crystal; space group; system; theory; remark; result
dissociative electron attachment to gas-phase WHCl yielding WH⁻ + Cl; -; -; PBE0-D3(BJ)//ωB97X-D3(BJ); not checked against measurements; 0 K thermochemical threshold energy 3.57 eV
C_Si substitution at the CSL Σ5 (310)[001] symmetric tilt boundary in CaF2-structured NiSi₂; -; most stable site, one solute atom per 0.92 nm²; DFT (r2SCAN); -; "distance from the C solute to the nearest Si atom 2.00 angstrom; distance from the C solute to the nearest Ni atom 2.18 angstrom; Bader charge of the C solute -2.34 e; atomic volume of the C solute (Voronoi) 12.0 Å3"
single Ni atom adsorbed on clean TiN(100); -; -; r²SCAN+rVV10; this method missed its lab check on barriers; adatom migration barrier for hopping in the most favorable direction 0.468 eV
Σ3 (778̄)/(1̄1̄4) [11̄0] asymmetric tilt GB in bcc Ta; -; -; DFT (r2SCAN); -; largest interstitial void radius, measured to the nearest nucleus 2.01 angstrom
reaction HCOCl(g) + e⁻ → HCO(g) + Cl⁻(g); -; -; ωB97M-V//ωB97X-D3(BJ); not checked against measurements; 0 K thermochemical threshold energy -0.04 eV
AlCl(PH₃)⁺ + Cl + 2e⁻ channel in electron ionization of gaseous AlCl₂(PH₃); -; -; PBE0-D3(BJ)//ωB97X-D3(BJ); not checked against measurements; 0 K thermochemical threshold energy 10.98 eV
clean (101̄0) surface of Al₀.₂₅Ga₀.₇₅N; -; "reaction NH3(g) → NH2* + H* (dissociative adsorption; NH2 goes to the Ga atom and H to the N atom) at two bonded surface atoms (bare Ga and bare N), 1.29 nm² cell"; ωB97M-V//r²SCAN+rVV10; "r2SCAN+rVV10 missed its lab check on barriers; one random arrangement of the alloy"; "transition-state energy relative to the separated reactants -0.71 eV; reverse barrier 1.48 eV"
perovskite SrTiO₃ with 1 Y and 1 Nb both substituting for Ti per 8 formula units; -; lowest arrangement found, stress-free, space group P1, pseudocubic axes a ≤ b ≤ c; DFT (LDA); "not checked against measurements; omits the quantum motion that keeps real SrTiO3 non-polar; includes local shifts around the defects"; "mean Ti polar displacement along the a axis 0.109 angstrom; polar displacement parallel to b averaged over titanium sites 0.074 angstrom; mean polar displacement Δ_Ti along c 0.082 angstrom"
TaF⁺ + Cl + 2e⁻ channel in electron ionization of gaseous TaFCl; -; -; r²SCAN-D4//ωB97X-D3(BJ); "not checked against measurements; a ground state's spin is unsure"; 0 K thermochemical threshold energy 12.73 eV
H loss from cyclo[CH₂CH₂CH₂CH₂CH]* to the surface, giving cyclo[CH₂CH₂CH₂CHCH]* + H*, on Mo(110); -; -; rev-vdW-DF2; this method missed its lab check; forward barrier E_a,fwd, referenced to the adsorbed reactant 0.20 eV
gaseous SnH(OMe); -; name: hydrido(methoxo)tin; ωB97X-D3(BJ); -; "charge on the Sn atom from Hirshfeld population analysis (HPA) 0.41 e; Hirshfeld partial charge on the terminal hydrogen bound to the central tin -0.14 e; Hirshfeld charge on the methoxy ligand -0.27 e"
the gas-phase addition WOF4 + SiH2Cl2 → W(SiH2ClO)ClF4; -; -; transition-state theory with Eckart tunneling on r²SCAN-D4//ωB97X-D3(BJ); "not checked against measurements; may be far slower at low pressure"; "base-10 logarithm of the limiting high-pressure rate constant k_∞ in cm³ molecule⁻¹ s⁻¹ at 100 °C -24.5; base-10 logarithm of the limiting high-pressure rate constant k_∞ in cm³ molecule⁻¹ s⁻¹ at 200 °C -22.5; base-10 logarithm of the limiting high-pressure rate constant k_∞ in cm³ molecule⁻¹ s⁻¹ at 300 °C -21.1; base-10 logarithm of the limiting high-pressure rate constant k_∞ in cm³ molecule⁻¹ s⁻¹ at 400 °C -20.1"
Cr on Mo's site beside an adatom of H in free-standing monolayer 2H-MoS2; -; -; rev-vdW-DF2; -; ground-state charge for electron chemical potential at midgap 0.00 e
wurtzite-type GaN with scandium substituted on 25% of the cation sites; -; (0001) film at +2% biaxial strain, one quasi-random Ga36Sc12N48 cell, single domain; DFT-PBEsol; not checked against measurements; "C11 265 GPa; C12 117 GPa; C13 107 GPa; C33 215 GPa; C44 83 GPa"
gas-phase dissociative ionization e⁻ + Se(OMe)2 → Se(OMe)⁺ + OCH3 + 2 e⁻; -; -; ωB97M-V//ωB97X-D3(BJ); not checked against measurements; 0 K thermochemical threshold energy 11.10 eV
Al₃Zr; No. 139; randomly distributed substitutional Zr on Al sites, D023 structure, 12.0 per 100 lattice sites, or 16% of the Al sites, atoms at rest, averaged over directions; PBEsol + Kubo-Greenwood; not checked against measurements; "ρ_0 160 μΩ·cm; ratio of residual resistivity ρ_0 to defect content 13 μΩ cm per % of sites"